First-principles data

Crystal  Space group  System  Theory  Remark  Result  measured
tetragonal Sr2TiSnO6  P4mm  (001) plane strained biaxially by +1.5%  RPBE  doubtful  direction-averaged hole mass mh (harmonic mean) 1.109 m0  -
wurtzite BeTe  P63mc  +0.75% uniaxial strain along [11-20]  HSE06@PBE  -  theoretical Eg (direct) 3.486 eV  unstrained BeTe (zinc blende, F-43m): smallest direct gap 4.1 eV (300 K, optical reflection)
tetragonal Ge2CO2  I-4m2  under biaxial strain of -3% in the (001) plane, other dimensions fixed  mBJ  -  theoretical band gap Eg 3.24 eV  -
rhombohedral PbSc2TiO6  R32  -  HSE06 hybrid DFT  -  theoretical Eg (direct) 3.009 eV  -
MgZnO2  P3m1  -3% biaxial strain in the (10-10) plane  r2SCAN meta-GGA  without LO-TO splitting  highest-frequency Γ mode without LO–TO splitting 699 cm⁻¹  -
monoclinic CdZnCl2Br2  Cm  -  DFT-LDA  -  average electron effective mass 0.29 m0  -
rhombohedral manganese monoxide (MnO)  R-3m  -  DFT (PBE)  -  maximum local spin moment 4.043 μB  ordered moment 4.7 μB (NaCl type, rhombohedrally distorted, for Mn)
wurtzite cadmium(II) sulfide  P63mc  -  revTPSS  -  frequency of the lowest Γ-point optical mode (negative values denote imaginary frequencies) 41.00 cm⁻¹  -
NbSSe  -  two-dimensional crystal, lattice fixed to that of MoSSe  rSCAN  doubtful  workfunction 5.95 eV  -
CoFeNi2  P4mm  +2% uniaxial strain along [001]  MACE-MPA-0 (machine-learned potential)  -  E_strain 2.373 meV per atom; σ_uniaxial (tensile > 0) 3.449 GPa  -
orthorhombic K4ZnP2  C2221  (001) plane strained biaxially by +3%  DFT (PBEsol)  doubtful  direction-averaged hole mass mh (harmonic mean) 1.381 m0  -
tetragonal sodium ferrite (NaFeO2)  P41212  starting from the P41212 structure  optB86b-vdW  not the ground state; doubtful: it includes the strain energy of another functional's geometry  formation energy per atom -1.46 eV/atom  Na2Fe2O4 (phase not stated): formation enthalpy -1330.5 kJ/mol, or -1.7237 eV/atom (298 K)
monoclinic Hf5SnN6  C2/m  -  PET-OMat-S (machine-learned potential)  -  B0 212 GPa  -
orthorhombic MgBe2H6  C222  -  PET-MAD-S 1.6 (machine-learned potential)  without LO-TO splitting  highest-frequency Γ mode without LO–TO splitting 2217 cm⁻¹  -
tetragonal dimercury dichloride (HgCl)  I4/mmm  under biaxial strain of +2% in the (100) plane, other dimensions fixed  DFT-LDA  -  theoretical Eg (direct) 2.648 eV  -
Zr2V2GeSi  P4mm  -  DFT (PBEsol)  -  DOS within ~0.2 eV of EF 0.477 states/eV per atom  -
TaRuN2  P3m1  -  DFT (PBEsol)  -  volume per atom 12.2 A^3/atom  -
orthorhombic InGaAlN3  Cmc21  at a pressure of 10 GPa  DFT (PBEsol)  -  volume per atom 11.7 A^3/atom  -
hexagonal elemental tin (Sn)  P63/mmc  (11-20) plane strained biaxially by -0.8%  vdW-DF-cx  -  theoretical band gap Eg 0.00 eV  unstrained Sn (α): band gap 0.0 eV (0 K, direct)
L12 Ni3Fe  Pm-3m  -  DFT (PBE)  -  net magnetic moment μ 1.21 μB/atom  saturation moment per atom 1.2 μB (Cu3Au type, ordered, approximate)
orthorhombic BaPbZr2O6  Pmm2  under biaxial strain of -3% in the (001) plane, other dimensions fixed  DFT (PBEsol)  -  frequency of the lowest Γ-point optical mode (negative values denote imaginary frequencies) 54.06 cm⁻¹; orientationally averaged electronic relative permittivity εr,∞ 5.537; long-wavelength index of refraction (isotropic average) 2.353  -
ZrSnSSe3  P3m1  +2% biaxial strain in the (0001) plane, other dimensions held  DFT-LDA  -  E_strain 9.324 meV per atom; average of the two in-plane principal stresses (tension taken as positive) 2.921 GPa  -
hexagonal Cu2Cd5  P63/mmc  -  DFT (PBE)  -  theoretical band gap Eg 0.00 eV  -
rhombohedral Li7NbO6  R3  (10-10) plane strained biaxially by +1%  DFT (PBEsol)  -  theoretical Eg (direct) 4.025 eV  -
orthorhombic Sc3FeSi2  Pnma  -  DFT (PBE)  -  lattice parameter a 10.76 Å; unit cell dimension b 4.076 Å; unit-cell parameter c 9.627 Å  -
lithium-intercalated graphite (LiC6)  -  under biaxial strain of +3% in the (0001) plane, other dimensions fixed  PET-OMAD-S (machine-learned potential)  -  frequency of the lowest Γ-point optical mode (negative values denote imaginary frequencies) 100.5 cm⁻¹  -
anatase-type SnO2  I41/amd  -  DFT (PBEsol)  -  frequency of the lowest Γ-point optical mode (negative values denote imaginary frequencies) 142.7 cm⁻¹; orientationally averaged electronic relative permittivity εr,∞ 4.189  SnO2 (P42/mnm): electronic permittivity 4.1 (approximate value)
Hf2TiTaO8  P2  -  DFT (PBEsol)  -  formation energy per atom -3.27 eV/atom  -
trigonal Ga2SeS  P-3m1  P-3m1 ordering, 17% unlike pairs  MACE-MPA-0+D3(BJ) (machine-learned potential)  -  formation energy per atom -0.66 eV/atom  -
hexagonal Ni2SSe  P-6m2  -  DFT (PBE)  -  volume per atom 14.5 A^3/atom  -
trigonal Ca3Co2Pt2P4  P-3m1  -  DFT (PBE)  -  net magnetic moment μ 0.03 μB/atom  -
ZrTaSi2  P21/m  -2.4% uniaxial strain along [001], other dimensions held  DFT (PBEsol)  -  DOS within ~0.2 eV of EF 0.447 states/eV per atom; E_strain 8.314 meV per atom; σ_uniaxial (tensile > 0) -7.045 GPa  -